## SnTiSe2Te2 [P3m1]
r2SCAN+rVV10 results
density of states within about 0.2 eV of the Fermi level: 0.424 states/eV per atom

## HgGeBi2 [P3m1], keeping the HgSiBi2 lattice
DFT-r2SCAN results
density of states within about 0.2 eV of the Fermi level: 0.441 states/eV per atom
mean Fermi velocity: 4.771 10⁵ m/s

## WNbMo2 [P2/m], keeping the TaNbMo2 lattice
DFT-r2SCAN results
density of states within about 0.2 eV of the Fermi level: 0.420 states/eV per atom
mean Fermi velocity: 7.712 10⁵ m/s

## NbReS2Se2 [P-6m2], +3% biaxial strain in the (0001) plane, other dimensions held
DFT (LDA) results
density of states within about 0.2 eV of the Fermi level: 0.693 states/eV per atom

## Sn2CGe [Pmn21], at 2 gigapascals
DFT-PBE results
density of states within about 0.2 eV of the Fermi level: 0.087 states/eV per atom

## Mn3Sn [P63/mmc], NSP calculation
DFT-PBEsol results
density of states within about 0.2 eV of the Fermi level: 2.456 states/eV per atom
energy relative to the ferromagnetic start: 206.9 meV per Mn atom

## RhNiCuAl [P4mm]
SCAN results
density of states within about 0.2 eV of the Fermi level: 0.668 states/eV per atom
mean Fermi velocity: 3.125 10⁵ m/s

## PdAl [R-3m]
SCAN results
density of states within about 0.2 eV of the Fermi level: 0.257 states/eV per atom
mean Fermi velocity: 10.16 10⁵ m/s

## CsCl-type MgAg
DFT-PBE results
density of states within about 0.2 eV of the Fermi level: 0.287 states/eV per atom
mean Fermi velocity: 12.64 10⁵ m/s

## ZnGeTe2 [P4/mmm], on the lattice of ZnCdTe2
DFT-PBE results
density of states within about 0.2 eV of the Fermi level: 0.269 states/eV per atom
mean Fermi velocity: 5.243 10⁵ m/s

## WAl2 [Fm-3m]
WC results
density of states within about 0.2 eV of the Fermi level: 1.161 states/eV per atom
mean Fermi velocity: 3.747 10⁵ m/s

## 2H-VSe2, keeping the TaSe2 lattice
PBE+D3(BJ) results
remark: doubtful
density of states within about 0.2 eV of the Fermi level: 0.299 states/eV per atom
spin polarisation near the Fermi level: -43.54 %